Computed values

Q: What does r²SCAN give for In3ScO6 in R-3?
A: The mass per unit volume is 6.237 g/cc, the average nearest-neighbor distance is 2.112 Å, the lattice parameter along the a axis is 9.125 Å, the lattice constant c is 10.75 Å and the mean In-site bond distance (CN = 6) is 2.206 Å.

Q: What does r²SCAN give for Ca3SnNb2O9 in P-3m1?
A: The mass per unit volume is 4.864 g/cc, the average nearest-neighbor distance is 2.130 Å, the lattice parameter along the a axis is 5.684 Å, the lattice constant c is 6.941 Å and the mean Sn-site bond distance (CN = 6) is 2.017 Å.

Task: estimate the r2SCAN+rVV10 result for MoSnSSe3 in Cm.
Answer: DOS near EF (about ±0.2 eV) 0.337 states/eV per atom

Task: estimate the HSE06+D3(BJ) result for NbPtS2Se2 in Pm (1 GPa).
Answer: DOS near EF (about ±0.2 eV) 0.320 states/eV per atom